DFT results

When trigonal MnAs2Se2 in P-3m1 is calculated with rev-vdW-DF2, the cell volume per atom is 20.7 Å3/atom.
We ran WC on tetragonal CdIn8 in I4/mmm (at p = 2 GPa) and found that its density of states N(E) averaged over approximately EF ± 0.2 eV is 0.425 states/eV per atom.